Calculated properties

- bare monoclinic-phase HfO$_{2}$ (001) substrate, surface Hf atom (bonded to 5 O, and to O of the adsorbate; 0.9 Å below the adsorbate-free surface's top heavy atom; one of 2 alike) beside reacted H2O (split into OH (on Hf) and H (on O)), coverage 0.95 per nm²: r2SCAN ΔSCF on r2SCAN+rVV10 geometries (remark: its lab check passed, but had no case like this; the surface is metastable, as it has a lower form; other products may be lower; less sure for a transition metal in a compound) ΔE$_{B}$(Hf 4f7/2) relative to the substrate line -0.09 eV, ΔBE_initial(Hf 4f7/2) vs. substrate peak -0.29 eV, Hf 4f7/2 XPS shift due to final-state effects, measured from the substrate's own peak 0.20 eV
- α-cristobalite SiO$_{2}$(101) surface with 2.4 OSi(CH3)3 and 2.4 OH groups per nm², Hf atom (in Cl3Hf; bonded to 3 Cl, and to O of the surface) of the adsorbed product of the step O-H* + HfCl4 → O-HfCl3* + HCl, coverage 0.61 per nm²: r2SCAN ΔSCF on r2SCAN+rVV10 geometries (remark: not checked against measurements; one of several forms of this termination; the product may have lower forms; less sure for a transition metal in a compound) Hf 4f7/2 CLS relative to Hf coordinated to 4 Cl in an isolated HfCl$_{4}$ molecule -1.51 eV, Hf 4f7/2 initial-state shift vs. Hf bound to 4 Cl in HfCl$_{4}$(g) -0.72 eV, screening contribution to the Hf 4f7/2 binding energy shift with respect to Hf bound to 4 Cl atoms in gaseous HfCl$_{4}$ -0.79 eV